Calculated properties

clean TiN(100), ordered monolayer of the thiol C6H5F9S (R-SH → RS* + ½ H2, R = 1H,1H,2H,2H-perfluorohexyl) | r2SCAN+rVV10 on rev-vdW-DF2 geometries (remark: this kind of calculation missed its lab check) | packing density with the lowest energy per molecule (out of 2.8, 3.2 and 3.74) 3.20 molecules/nm²
Si0.5Ge0.5(100)-(2×1), with one H on each dimer atom, then modified (H replaced by F: 4.9 per nm²), recoil ejection of F from the surface, kick along the outward normal to the F atom, which has 1 F-Si bond to the surface and is outermost, 1.22 nm² cell at 0 K, one trajectory after a recoil of 5.167 eV | r2SCAN molecular dynamics (remark: may be off, as the trajectory didn't conserve energy well) | angle of its flight from the normal (as the F3Si comes clear) 35 degrees | kinetic energy of its lateral motion (as the F3Si comes clear) 0.08 eV | kinetic energy of its rotation and vibration (as the F3Si comes clear) 1.35 eV | kinetic energy of the slab (as the F3Si comes clear) 0.17 eV | largest displacement in the slab (as the F3Si comes clear) 0.19 Å
a single Mo adatom at an A step (with a square microfacet) of Au(111) | RPBE (remark: the adatom is metastable, as it's lower once it enters or rearranges the surface) | energy at the step's foot relative to the terrace -0.839 eV
dissociation of adsorbed SiHF3 into adsorbed SiF3 and H on Rh(100) | rev-vdW-DF2 (remark: not checked against measurements) | reaction energy (each species adsorbed separately) -1.40 eV